DFT results

bare rutile SnO2(110), reaction Hf(NMe2)4 → Hf(NMe2)3* + NMe2* (dissociative adsorption), 1.29 nm² cell; HSE06-D3(BJ)//r2SCAN+rVV10 (remark: r2SCAN+rVV10 missed its lab check on barriers; a higher saddle may lie on the way; charge probably enters the slab's conduction band, so it's sensitive to the k-mesh and method; its electronic state is in doubt; sensitive to the slab's thickness; the saddle covers only a later part of the step); saddle-point energy relative to the separated reactants -3.36 eV
HfSiO4 (amorphous), reaction Si-O + NH3 → Si-NH2 + H-O of one molecule with one Si-O bond, one representative bond, r = 1.59 Å, attacked atom Si (neighbors O ×4), leaving atom O (neighbors Si ×1, Hf ×1, bond angle 157°); r2SCAN on r2SCAN+rVV10 geometries (remark: barely checked against measurements; a learned potential made the glass; probably about 0.2 eV too low, to judge by coupled cluster on molecules; the search is unsure in glasses with a metal; the attacked bond doesn't fully break; a higher saddle may lie on the way); TS energy (relative to the isolated molecule and bare glass) 1.82 eV
hydrogenated amorphous silicon carbon nitride (SiCN:H) with 21 at.% H (model composition Si46N32C26H28), reaction Si-N + HCl → Si-Cl + H-N of one molecule with one Si-N bond, one reaction site picked for a low-lying product, bond length 1.79 Å, first shell of the attacked Si: 1 H and 3 N, of the leaving N: 3 Si at 89° and 120° to the bond; PBE0-D3(BJ) on r2SCAN+rVV10 geometries (remark: barely checked against measurements; the glass is a bond-switching model; this glass's gap and easiest reactions may be those of defects; probably about 0.2 eV too low, to judge by coupled cluster on molecules; the highest of 2 saddles); TS energy (relative to the isolated molecule and bare glass) 0.66 eV; activation energy relative to the molecule's lowest-energy state next to the bond 1.26 eV
(2×1)-reconstructed Ge(100) surface with one OH/H pair on every dimer and all OH on the same side of the row, etch step (*Ge)2(*GeH)Ge(OH) + HCl(g) → (*Ge)(*GeH)GeCl(OH) + *GeH (HCl breaking the Ge-Ge back bond), at the Ge whose 2.45 Å bond ruptures, initially bound to O at 1.80 Å and to Ge at 2.44, 2.45 and 2.52 Å, lateral cell area 1.28 nm²; rev-vdW-DF2//r2SCAN+rVV10 (remark: r2SCAN+rVV10 missed its lab check on barriers; a higher saddle may lie on the way; a lower path may exist; the saddle covers only a later part of the step); relative TS energy (separated reactants = 0) 1.30 eV